First-principles data

lanthanum tantalum platinum silicide La2TaPt4Si3 (#115) by r2SCAN -> mean atomic volume 19.0 A^3/atom
zinc iridium fluoride ZnIrF6 (#163) by r2SCAN -> mean atomic volume 12.3 A^3/atom